Calculated properties

formula  method  remark  result
the gas-phase protolysis AlH(CH3)2 + CH3SH → AlH(CH3S)(CH3) + CH4  CCSD(T)//ωB97X-D3(BJ)  -  H(products) − H(reactants) at 298 K -115.3 kJ mol⁻¹
gas-phase ligand exchange between RhHF5 and BH3 to form RhH2F4 and BH2F  ωB97M-V//ωB97X-D3(BJ)  not checked against measurements; a species has a lower, rearranged form; a species is a high-lying quartet, not what would really form  H(products) − H(reactants) at 298 K -230.2 kJ mol⁻¹; ΔrG(100 °C, 1 bar) -238.7 kJ mol⁻¹; ΔrG(200 °C, 1 bar) -241.4 kJ mol⁻¹; ΔrG(300 °C, 1 bar) -244.2 kJ mol⁻¹; ΔrG(400 °C, 1 bar) -247.2 kJ mol⁻¹